Calculated properties

the study of adsorption in the RPA (on RPBE's orbitals and structures) run on TiPt6Sn (R-3m), (0001)-oriented surface, sites: 2 finished: energy of on-top CO relative to the most favourable alternative site in the random-phase approximation = -0.17 eV
the study of adsorption in the RPA (on RPBE's orbitals and structures) run on Zr2Ta2C3 (R-3m), (0001) surface, sites: 2 finished: energy of on-top CO relative to the most favourable alternative site in the random-phase approximation = 0.78 eV
the study of adsorption in the RPA (on RPBE's orbitals and structures) run on Mg4NbRh4Ga (Cmmm), (0 1 0)-oriented surface, sites: 2 finished: energy of on-top CO relative to the most favourable alternative site in the random-phase approximation = 0.11 eV
the study of adsorption in the RPA (on RPBE's orbitals and structures) run on orthorhombic NiGe (Pnma), (0 1 1)-oriented surface, sites: 2 finished: energy of on-top CO relative to the most favourable alternative site in the random-phase approximation = -0.34 eV